According to hybrid DFT (HSE06), a Na–Na defect pair (Na_Zn–Na_Zn) in ZnO (charge -1, spin 1/2, about Cs symmetry, nucleus: Zn with 4 O at 1.92 to 1.99 Å, 3.08 Å from the atom with the most spin) has a zinc-67 nuclear quadrupole coupling constant (NQCC) of -9.07 MHz, a quadrupolar asymmetry parameter η_Q of 0.10, a net unpaired spin inside the atomic Voronoi polyhedron of -0.002 electrons, a s-projected spin magnetization within the atom's PAW sphere of -0.001 electrons and a p-orbital spin population in the atom's PAW sphere of -0.001 electrons.